{"compound": "SiH3F_ads → SiH2F_ads + H_ads step on the Ru/Si-terminated surface of CsCl-type RuSi(110)", "method": "RPBE//rev-vdW-DF2", "remark": "it probably has a faster way to split", "forward barrier Ea,fwd, referenced to the adsorbed reactant [eV]": 0.42, "TS energy vs. gas-phase reactant [eV]": -0.61}
{"compound": "decomposition of adsorbed RhH(CO)4 to adsorbed RhH(CO)3 and adsorbed CO on the Rh(111) surface", "method": "harmonic transition-state theory on rev-vdW-DF2", "remark": "this method missed its lab check on barriers; the barrier may be far too high, as the path may not begin at the reactant's lowest pose; it probably has a faster way to split", "log10(k_rev/s⁻¹) at 300 °C, per site at unit coverages": 0.5, "log10 of the reactive uptake coefficient per gas-surface collision at T = 300 °C": 0.0}